Calculated properties

With LAK on r2SCAN geometries, we obtain for Zn2SnO4 (P4122) with 6.25% of the Zn sites occupied by Ce (1.5×10²¹ cm⁻³) (periodically repeated neutral dopants, site with 4 O neighbors and point symmetry 2, r2SCAN lattice constants of the pristine host, no SOC) (remark: not checked against measurements) a magnetic moment per dopant of 1.05 μB, a magnetic moment on Ce of 1.01 μB and a magnetic moment on Ce's neighbors of -0.03 μB.

Calculations on Si2H6* → 2 SiH3* over Si-terminated tetragonal WSi2(112) bearing 12.9 O atoms/nm² (1.24 nm² of surface per periodic cell) with optB88-vdW//rev-vdW-DF2 (remark: not checked against measurements; the surface itself rearranges; may include a further rebuilding of the surface) yield a reaction energy (each species adsorbed separately) of -0.07 eV.

Calculations on solid Lu(hmds)(C5Me5)2 (molecular solid, space group: P-3, formula units per primitive cell: 6, packing: hypothetical, from the La analog) with r2SCAN+rVV10//rev-vdW-DF2 (remark: the same calculation in rev-vdW-DF2 missed its lab check on differences between like compounds) yield a static sublimation energy (no vibrations) of 151.3 kJ/mol and a sublimation enthalpy at 298 K (estimated as the static energy minus 2RT) of 146.4 kJ/mol.

Calculations on Al on Zn's site next to Na on Zn's site in zinc-blende ZnS (F-43m) (charge 0, Cs symmetry, local vibrational mode: the 5th highest of 5 found about its light atoms, mostly of atoms other than the defect's Al, in a phonon gap) with DFT-r2SCAN (remark: its lab check passed, but had no case like this; the defect has a further local mode, which wasn't calculated) yield a harmonic wavenumber of 263 cm-1.

Calculations on the B_{Si}–N_{O} center in HfSiO4 (I41/amd, No. 141) (charge +3, spin 1/2, about C1 symmetry, nucleus: Hf with 8 O at 2.00 to 2.43 Å, 3.32 Å from the atom with the most spin) with r2SCAN on HSE06 geometries (remark: the isotropic part lacks core polarization) yield an isotropic ¹⁷⁷Hf hyperfine coupling a of 21.3 MHz and an axial ¹⁷⁷Hf hyperfine coupling b (A∥ = a + 2b) of 2.78 MHz.

With DFT-r2SCAN, we obtain for nickel interstitial in amorphous Y2Si2O7 (charge state +1, averaged over cells) (remark: a learned potential made the glass) a Bader charge of Ni (at the start of migration) of 0.69 e, a net spin moment (at the start of migration) of 1 μB, a distance from Ni to its nearest atom (at the start of migration) of 1.98 Å and a strain energy of the glass (at the start of migration) of 1.31 eV.

Calculations on N on O's site near the interface of amorphous HfO2 on amorphous InGaZn4O7 (0.7 Å into the amorphous HfO2 from interface 2, at a site bonded to 3 Hf) with HISS (remark: one site in one model; a metastable level in HSE06; the same calculation in HSE06 missed its lab check) yield a transition level above valence band of amorphous InGaZn4O7 (0/-1) of 2.78 eV.

Calculations on Y on Zr's site in HfZrO4 (Pc) (polar orthorhombic phase, Hf and Zr in alternate (001) planes, charge +1, spin 1, about C1 symmetry, nucleus: O with 1 Zr at 2.13 Å, 1 Hf at 2.19 Å and 1 Y at 2.38 Å, with the most spin) with r2SCAN on HSE06 geometries (remark: a lower, rearranged state exists) yield a quadrupole coupling eQVzz/h of ¹⁷O of -11.3 MHz and a net spin on the atom (in its Voronoi cell) of 0.678 electrons.

With r2SCAN molecular dynamics, we obtain for the recoil ejection of Mo from the surface of clean Mo(100) surface after addition of 10.1 N/nm² (Mo given 7.634 eV along the outward surface normal, 9 Mo-Mo and 4 Mo-N bonds to the rest of the surface, Δz = 0.25 Å below the highest atom, 0.79 nm² cell, 0 K, single run) a greatest force pulling the Mo back of 3.78 eV/Å, a rise of the Mo at the greatest force of 1.34 Å, an angle of its flight from the normal (as the Mo comes clear) of 10 degrees, a kinetic energy of its lateral motion (as the Mo comes clear) of 0.01 eV, a kinetic energy of the slab (as the Mo comes clear) of 0.38 eV and a largest displacement in the slab (as the Mo comes clear) of 0.22 Å.

With rev-vdW-DF2, we obtain for the reaction Sc(N(CH3)2)3* → Sc(CH3NCH2)(N(CH3)2)2* + H* on Sc/Si-terminated ScSi(010) (axes c < a < b) (remark: the barrier may be too low, as DFT didn't follow the whole path) a C-H distance in the transition state (breaking bond) of 1.60 Å, a magnitude of the transition state's imaginary frequency (rigid slab) of 976 cm-1, a net Bader charge on the adsorbate in the transition state of -1.13 e and a zero-point correction to the forward barrier of -0.17 eV.

With binary-encounter-Bethe (BEB) theory on G0W0 levels//ωB97X-D3(BJ), we obtain for gaseous BH(OtBu) (name: (tert-butoxo)hydridoboron) (remark: this method missed its lab check) a peak total electron-impact ionization cross section of 15.3 Å².

Calculations on Nb diffusion by exchange with a vacancy in TiSi2 (Cmcm, No. 63) (on the Ti site, paired with a V_Ti, axes a < c < b) with optB86b-vdW on r2SCAN geometries (remark: not checked against measurements) yield a solute-vacancy binding energy (positive if they attract) of 0.13 eV.

With DFT-HSE06, we obtain for the Mo_{C} defect in C (Fd-3m, No. 227) (most stable geometry for each charge state) an isotropic principal value of the elastic dipole (positive if it expands the crystal) (charge 0) of 41.3 eV.

Calculations on the nearest metal to an H on metal at an O vacancy holding one H (charge +1) in amorphous 10:1:1 indium-gallium-zinc oxide with HSE06 on r2SCAN geometries (remark: such values missed their lab check, which had only other elements; a learned potential made the glass) yield a size of the quadrupole coupling C_Q of ¹¹⁵In (mean over 15 sites where that is In) of 205 MHz, a size of the quadrupole coupling C_Q of ¹¹⁵In (lowest of 15 sites where that is In) of 68 MHz, a size of the quadrupole coupling C_Q of ¹¹⁵In (highest of 15 sites where that is In) of 422 MHz, a scatter (1σ) of the size of the quadrupole coupling C_Q of ¹¹⁵In (over 15 sites where that is In) of 101 MHz and a size of the quadrupole coupling C_Q of ¹¹⁵In (mean over the 10 sites where it's bonded to 4 O and 1 H) of 211 MHz.

Calculations on a Zn atom (bonded to 5 O at 1.99 to 2.27 Å) (the lower in coupling of 2 such) in amorphous 5:1:6 indium-gallium-zinc oxide (quenched sample no. 6, free of defects) with HSE06 on r2SCAN geometries (remark: such values missed their lab check; a learned potential made the glass) yield a quadrupole coupling C_Q of ⁶⁷Zn of 13.0 MHz.

Calculations on a Zn atom (bonded to 5 O; to 4 O without the defect; 3.44 Å from the defect) at interstitial H (charge -1; as H on metal; nearest metals Zn at 1.7 Å, In at 1.9 Å, Zn at 2.6 Å, In at 3.2 Å and In at 3.3 Å) in amorphous 5:1:3 indium-gallium-zinc oxide with HSE06 on r2SCAN geometries (remark: such values missed their lab check; a learned potential made the glass; usually not the lowest form at this charge; includes a lasting rearrangement of the glass) yield a quadrupole coupling C_Q of ⁶⁷Zn of -19.1 MHz.

Calculations on an O atom (bonded to 1 In and 2 Ga; 3.36 Å from the defect) at an O vacancy (charge 0; the missing O was bonded to 1 In and 2 Ga; nearest metals In at 1.3 Å, Ga at 1.8 Å, Ga at 2.4 Å, In at 3.3 Å and Zn at 3.5 Å) in amorphous 2:3:1 indium-gallium-zinc oxide with HSE06 on r2SCAN geometries (remark: such values missed their lab check; a learned potential made the glass) yield a quadrupole coupling C_Q of ¹⁷O of 4.10 MHz.

With HSE06 on r2SCAN geometries, we obtain for a Zn atom (neighbours O at 1.86 and 1.94 Å; H at 1.65 Å; nearest metal Ga at 2.68 Å; 1.58 Å from the defect) at an O vacancy holding one H (charge 0; as H on metal; the missing O was bonded to 1 Ga and 3 Zn; nearest metals Zn at 1.6 Å, Ga at 1.9 Å, Zn at 2.3 Å, Zn at 2.3 Å and Ga at 3.2 Å) in amorphous oxide of Ga and Zn in the atomic ratio 1:5 (remark: a learned potential made the glass; it may ionize in a larger cell; this form is never the stable one in HSE06) a net s spin on the atom (in its PAW sphere) of -0.007 electrons, a net p spin on the atom (in its PAW sphere) of 0.009 electrons and a net d spin on the atom (in its PAW sphere) of 0.034 electrons.

With DD-RSH-CAM, we obtain for the Pb_{B} defect in Al7BN8 (Cm, No. 8) (ordered alloy) a distance from the Pb atom to its nearest neighbour, N (charge +1) of 2.12 Å, a displacement of the Pb atom from the lattice site (charge +1) of 0.08 Å, a distance from the Pb atom to its nearest neighbour, N (charge 0) of 2.24 Å, a displacement of the Pb atom from the lattice site (charge 0) of 0.09 Å, a distance from the Pb atom to its nearest neighbour, N (charge -1) of 2.33 Å and a displacement of the Pb atom from the lattice site (charge -1) of 0.11 Å.

Calculations on the Si_{Zr}–v_{O} center in baddeleyite (ZrO2) (charge -1, spin 1/2, on the O site with 3 Zr at a mean 2.09 Å, about C1 symmetry, nucleus: O with 3 Zr at 2.06 to 2.15 Å, 2.95 Å from the atom with the most spin) with r2SCAN on HSE06 geometries (remark: in a test radical the isotropic part was over 25% off the all-electron value) yield an isotropic ¹⁷O hyperfine coupling a of -13.5 MHz and an axial ¹⁷O hyperfine coupling b (A∥ = a + 2b) of -1.22 MHz.

With LAK on r2SCAN geometries, we obtain for Mg-doped BAs (F-43m, 6.25% of B sites substituted, 2.3×10²¹ cm⁻³) (regularly spaced neutral dopants, constrained to the pristine r2SCAN cell, no SO coupling) (remark: not checked against measurements) a number of free holes per dopant of 1.

Calculations on Mg-doped polar orthorhombic Hf0.25Zr0.75O2 (Pca2₁) with Mg on 3.12% of cation sites and charge-compensating vacancies on 1.56% of O sites (unstressed, a single quasi-random Zr24Hf7MgO63 supercell, uniform P reversal in which polar and spacer layers trade places) with r2SCAN+rVV10 (remark: not checked against measurements) yield a switching barrier of 47.5 meV per formula unit, an energy of the reversed state relative to the start, with the dopants left in place of 17.7 meV per formula unit and a spontaneous polarization (half the charge switched along c) of 50.3 μC/cm².

Calculations on an O atom (bonded to 1 Ga and 2 Zn; 2.83 Å from the defect) at an O vacancy holding one H (charge +1; as H on metal; the missing O was bonded to 1 In and 2 Ga; nearest metals Ga at 1.6 Å, Ga at 2.8 Å, In at 2.8 Å, In at 2.9 Å and Zn at 3.2 Å) in amorphous 1:2:1 indium-gallium-zinc oxide with HSE06 on r2SCAN geometries (remark: such values missed their lab check; a learned potential made the glass) yield a quadrupole coupling C_Q of ¹⁷O of 4.67 MHz.

With optB88-vdW//rev-vdW-DF2, we obtain for the reaction N2* → 2 N* on Ru(10-15) precovered with 8.9 NH per nm² (1.35 nm² cell) (remark: the same calculation in rev-vdW-DF2 missed its lab check on clean surfaces' barriers; the layer rearranges into a higher form than its reference, and a lower one may exist; the barrier may be too high, as the path starts above the reactants' lowest state) a reverse activation barrier from the separately adsorbed products of 0.93 eV.

With DFT-r2SCAN, we obtain for the B_{Mg}–B_{Mg} center in rock-salt MgO (charge -1, C2v symmetry, local vibrational mode: the 4th highest of 5, shared by the defect's B and B) an angle of the motion from a ⟨100⟩ direction (for one of the defect's two B) of 4 degrees.

With ωB97M-V//ωB97X-D3(BJ), we obtain for the gas-phase ligand-exchange reaction PtF6 + SiH2I2 → PtF5I + SiH2FI (remark: not checked against measurements; DFT didn't confirm the whole path; strong spin-orbit coupling is left out) a transition-state enthalpy at 298 K (relative to the separated reactants, triplet path, step 2 of 2) of -229.2 kJ/mol.

With RPBE, we obtain for an isolated Co adatom on Zr(0001) (remark: the same calculation in r2SCAN+rVV10 missed its lab check on metal adatoms; the adatom is metastable, as it's lower once it enters or rearranges the surface; the program warned about an electronic state; functionals disagree on its spin; the slab's magnetism may be an artefact) an adsorption energy from the free atom (negative if bound) of -4.242 eV.

With DFT-HSE06, we obtain for Fe_Zr defect in a free-standing 1T-ZrSe2 monolayer (remark: depends on the cell's size; a hybrid suits the metal reservoir poorly; not checked against measurements) a formation energy when neutral (from bcc Fe and hcp Zr) of 4.44 eV.

With rev-vdW-DF2, we obtain for the surface reaction O2(a) → 2 O(a) on iridium (111) precovered with 1.9 hfac per square nanometre (1.61 nm² cell, hfac: hexafluoroacetylacetonate) (remark: this method missed its lab check on clean surfaces' barriers) an activation barrier from the adsorbed reactant of 0.04 eV and a reverse activation barrier from the separately adsorbed products of 2.36 eV.

Calculations on the gas-phase dissociative ionization e⁻ + Cu(acac)(C2Me2) → Cu(acac) + MeC≡CMe⁺ + 2 e⁻ (C2Me2: 2-butyne, acac: acetylacetonato) with r2SCAN-D4//ωB97X-D3(BJ) (remark: not checked against measurements) yield a thermochemical threshold energy at 0 K of 11.02 eV.

With PBEsol on r2SCAN geometries, we obtain for an extra Ru atom in amorphous Y2O3 (mean over cells' lowest sites) (remark: not checked against measurements; a learned potential made the glass; charge or spin leaves the guest in some cells) a transition level above valence band (0/-1) of 3.42 eV.

With r2SCAN ΔSCF, we obtain for the Zn_{Cu}–Zn_{Cu} center in cuprite Cu2O (charge 0, atom: Zn with 2 O at 1.96 Å and 1 Zn at 2.34 Å, part of the defect) (remark: such values missed their lab check, which had only other elements) an initial-state part of the Zn 2p shift (relative to Zn on Cu's site at charge +1) of -1.56 eV.